{"formula": "bare Rh(111)", "case": "surface Rh atom (bonded to 9 Rh, and to Cl of the adsorbate; 0.1 Å above the adsorbate-free surface's top heavy atom) beside intact adsorbed ZrCl4, coverage 1.01 per nm²", "xc": "r2SCAN ΔSCF on r2SCAN+rVV10 geometries", "remark": "its lab check passed, but had no case like this", "core-level Rh 3d5/2 binding energy (from the Fermi level, calibrated to one measured line) [eV]": 306.93, "core-level Rh 3d5/2 binding-energy shift (relative to the substrate's own line) [eV]": -0.29, "initial-state part of the Rh 3d5/2 shift (relative to the substrate's own line) [eV]": -0.38, "final-state (screening) part of the Rh 3d5/2 shift (relative to the substrate's own line) [eV]": 0.09}